Calculated properties

formula, symmetry, case, theory, remark, result
reaction Ru(EtCp)(dmpd)* → Ru(cyclo[C(CHCH3)CHCHCHCH])(dmpd)* + H* on Ru(0001) precovered with 1.3 dmpd per nm², -, "1.59 nm² cell, dmpd: 2,4-dimethylpentadienyl", harmonic transition-state theory on r²SCAN+rVV10//rev-vdW-DF2, "the same calculation in rev-vdW-DF2 missed its lab check on clean surfaces' barriers; may be too fast, as any rise to the separated fragments isn't counted", log10 of the forward rate constant in s⁻¹ (200 °C) 8.8; log10 of the forward rate constant in s⁻¹ (300 °C) 9.5; log10 of the forward rate constant in s⁻¹ (400 °C) 10.0
gas-phase reaction GaH2(OH) → GaH + H2O, -, -, PBE0-D3(BJ), not checked against measurements, reaction enthalpy at 298 K 125.8 kJ/mol; reaction entropy at 298 K and 1 bar 126 J/(mol K)
"clean Si(001)-2×1, with one Sb atom in the nearest like top site that isn't bonded to the site", -, "reaction GeH4(g) → GeH3* + H* (dissociative adsorption) at the two atoms of one dimer (bare Si and bare Si), 2.36 nm² cell", transition-state theory on HSE06-D3(BJ)//r²SCAN+rVV10, r2SCAN+rVV10 missed its lab check on barriers, "log10 of the rate of crossing the barrier in s⁻¹ (from the gas at 1 Torr, per free site, 400 °C) 3.8; log10 of the rate of crossing the barrier in s⁻¹ (from the gas at 1 Torr, per free site, 600 °C) 3.6; log10 of the rate of crossing the barrier in s⁻¹ (from the gas at 1 Torr, per free site, 800 °C) 3.6; log10 of the rate of crossing the barrier in s⁻¹ (from the gas at 1 Torr, per free site, 1000 °C) 3.6; log10 of the rate constant of crossing the barrier in s⁻¹ (from the adsorbed state, 400 °C) 9.8; log10 of the rate constant of crossing the barrier in s⁻¹ (from the adsorbed state, 600 °C) 10.3"
Re on Mo's site beside O on S's site in free-standing monolayer 2H-MoS2, -, -, DFT-HSE06, "the spin is unsure; such sites, shapes and spins missed their lab check", net spin moment (charge -1) 0.0 μB
a free-standing (011) film of 8 cation layers cut from polar orthorhombic (Pca21) HfO2, -, "polar axis c, with 1 × (3 O replaced by 2 N) on each face per 37 Å² cell", r²SCAN+rVV10, the same calculation in HSE06 missed its lab check; the k-mesh can miss a band edge, "ionisation energy (from the bulk band edge, polarization's positive face) 5.82 eV; ionisation energy (from the bulk band edge, polarization's negative face) 6.98 eV"
cubic O3Y2, "Ia-3, no. 206", "V_O–V_Y center, most stable configuration of each charge state", DFT-r2SCAN, not checked against measurements, "relaxation volume (charge -2, Fermi level at the valence band top) 9.6 Å³; relaxation volume (charge -2, Fermi level at the conduction band bottom) 0.9 Å³"
TiN(111) with θ(O) = 1 at the next N sites and θ(H) = 1/3 on top of the O, -, "reaction O-H* + MoCl5 → O-MoCl4* + HCl at a full inhibitor layer of trimethoxy(propyl)silane (bound by Si(nPr)(OMe)3 + H* → SiC5H13O2* + CH4O; 1.8 per nm²), less one molecule per cell,, 1.62 nm² surface unit cell", optB88-vdW//r²SCAN+rVV10, "not checked against measurements; the adsorbed precursor is ionized, so this holds only at about one per cell", activation barrier (from the adsorbed state) 0.79 eV
SiH2Cl2 adsorbed on Si-terminated C54-TiSi2(111) precovered with 3.7 N(CH3)2 per nm², -, 1.36 nm² cell, rev-vdW-DF2, this method missed its lab check on clean surfaces; an adsorbed state may be short-lived; it may split as it lands; it binds differently on the clean surface, change in adsorption energy from the clean surface (positive if weaker) 0.11 eV
orthorhombic Bi2Hf, "Pnnm, no. 58", "r²SCAN geometry, c < a < b setting", LAK, "without dispersion, so weakly bound layers or chains may lie too far apart", ballistic conductance per area (across the (111) plane) 0.112 ×10¹⁵ S/m²
Ga2O3 in the amorphous state, -, "Ga atom (neighbours O at 1.89, 1.93, 1.96, 1.96 and 2.00 Å; nearest metal Ga at 2.89 Å; 5.22 Å from the defect) at an O vacancy holding two H (charge +1; as one H on metal and a hydroxyl; the missing O was bonded to 3 Ga; nearest metals Ga at 2.0 Å, Ga at 2.2 Å, Ga at 2.6 Å, Ga at 2.7 Å and Ga at 2.9 Å)", LAK on r²SCAN geometries, a learned potential made the glass; this form is never the stable one in HSE06, net s spin on the atom (in its PAW sphere) 0.004 electrons; net p spin on the atom (in its PAW sphere) 0.005 electrons; net d spin on the atom (in its PAW sphere) 0.002 electrons
polar o-phase (Pca21) ZrO2 (001) film with 6 layers of metal ions and vacuum on both sides, -, "polar axis c, 1×2 cell, with 2 × (OH⁻ added on the positive face and H⁺ added on the negative face), doped with 2 N for O and 1 O vacancy per 53 Å² cell, dopants in the middle layers", PBEsol on r²SCAN+rVV10 geometries, not checked against measurements; the doped film is only metastable; sensitive to the arrangement of H; its sign can depend on which middle layer the dopants took, change on doping in the vacuum-level step (polarization's positive face minus polarization's negative face) 0.15 eV
the gas-phase ion-pair formation e⁻ + SiEt(NMe2)3 → SiEt(NMe2)2⁺ + NMe2⁻ + e⁻, -, -, ωB97M-V//ωB97X-D3(BJ), not checked against measurements, thermochemical threshold energy at 0 K 8.76 eV